{"compound": "BiGaTeO6", "space_group": "P312, trigonal", "system": "(11-20) facet, slab thickness = 10.4 Å", "method": "WC", "EA [eV]": 4.75}
{"compound": "Rh21Ni2Pt", "space_group": "Immm, orthorhombic", "method": "PET-OMat-S (machine-learned potential)", "formation energy per atom [eV atom⁻¹]": 0.02}
{"compound": "CaHf4Zn5", "space_group": "P4/mmm, tetragonal", "system": "(110) facet, slab thickness = 9.4 Å", "method": "r²SCAN+SOC", "E_vac − EF [eV]": 3.91}
{"compound": "ScInN2", "space_group": "P-4m2, tetragonal", "system": "neutral In-on-Sc antisite defect, simulation box of 32 atoms", "method": "r2SCAN", "average outward movement of the atoms coordinating the defect site [Å]": 0.060, "maximum host-atom displacement Δr_max [Å]": 0.062}